Simulation summary

* Ti5Ta2C2N6 in P1: DFT-r2SCAN net magnetic moment 0.0 μB per atom
* rhombohedral yttrium oxyfluoride: G0W0 from r2SCAN calculated excess of the least direct gap over the band gap by G0W0, before the exciton 0.00 eV